cubic diamond (C), Nb_C defect, charge 0, spin 1/2, about D2d symmetry, nucleus: C with 4 C at 1.52 to 1.55 Å, 3.95 Å from the atom with the most spin, mean of 8 alike by HSE06 => smallest-magnitude principal component of the carbon-13 HFC tensor 1.68 MHz, middle principal component of the carbon-13 HFC tensor (ordered by magnitude) 1.74 MHz, largest-magnitude principal value of the ¹³C hyperfine tensor 3.28 MHz, core-polarization contribution to the ¹³C isotropic hyperfine coupling constant -0.26 MHz
4H-SiC (P63mc), F on C's site next to P on C's site, 4H polytype, charge +1, spin 1/2, on the quasi-cubic site of C and the quasi-cubic site of C, about C1 symmetry, nucleus: C with 4 Si at 1.87 to 1.89 Å, 4.98 Å from the atom with the most spin by HSE06 => smallest-magnitude principal component of the carbon-13 HFC tensor 25.1 MHz, middle principal component of the carbon-13 HFC tensor (ordered by magnitude) 25.4 MHz, largest-magnitude principal value of the ¹³C hyperfine tensor 32.2 MHz, core-polarization contribution to the ¹³C isotropic hyperfine coupling constant -1.93 MHz